Simulation summary

Compound  Symmetry  Theory  Formation energy per atom [eV/atom]
C15 Pt2La  Fd-3m, cubic  MACE-MPA-0 (machine-learned potential)  -1.09
SrLi2SiO4  I-42m, tetragonal  SevenNet-l3i5 (machine-learned potential)  -2.67